Computed values

compound & case & theory & remark & result \\
\hline
reaction Mo(N(CH3)2)* → Mo(CH3NCH2)* + H* on Si-terminated tetragonal MoSi2(112) & - & r²SCAN+rVV10//rev-vdW-DF2 & this method puts whole depositions too far uphill & reaction energy for separately adsorbed reactants and products -0.24 eV \\
SiI2OCH(CH3)2(ads) → SiIOCH(CH3)2(ads) + I(ads) on Si-terminated C54-phase TiSi2(111) & - & rev-vdW-DF2 & not checked against measurements & reaction energy for separately adsorbed reactants and products -0.04 eV \\
Cu2O(100) with 5.6 bridging OH per nm² (a model of copper's native oxide) & reaction O-H* + Ru(PhEt)(Et-chd) → O-Ru(Et-chd)(PhEt·H)* (Ru(PhEt)(Et-chd) = (1-ethyl-1,4-cyclohexadiene)(ethylbenzene)ruthenium), 1.43 nm² cell & r²SCAN+rVV10 & not checked against measurements & ΔE_rxn (separated reactants → adsorbed products) -0.32 eV \\
bond-breaking step CO2* → CO* + oxygen adatom on iridium (111) with a preadsorbed CH density of 3.9 nm⁻² & 1.03 nm² cell & rev-vdW-DF2 & not checked against measurements & reaction energy for separately adsorbed reactants and products -0.34 eV \\